Computed values

At the HSE06 level, Mo6CuPt (Pm-3) shows a mixing enthalpy with respect to Pm-3n Mo3Pt and Pm-3n Mo3Cu of -22.99 meV/atom. According to r2SCAN, a (010)-oriented surface of Ta5Co (Cmmm) (film thickness 6.6 Å) has an average nearest-neighbour interatomic distance of 2.654 Å, a height difference between the highest and lowest nuclei in the film of 4.445 Å and a shortest nearest-neighbor distance of 2.553 Å.